DFT results

HfMoCo2Si2 (space group Pmn21) by r²SCAN+rVV10 -> formation energy per atom -0.66 eV per atom
Nb3VO8 (space group Cmmm) by r2SCAN meta-GGA -> largest V–ligand distance in the first coordination shell 2.071 Å
Sn5S3Se7 (space group Cm), +0.8% biaxial strain in the (010) plane by PET-OMat-S+D3(BJ) (machine-learned potential) -> energy difference ΔE with respect to the unstrained lattice 0.689 meV/atom, direction-averaged in-plane stress σip (positive for tension) 0.579 GPa
TaW2MoN4 (space group P3m1) by PET-OMAD-S (machine-learned potential) -> volume per atom 11.9 A^3/atom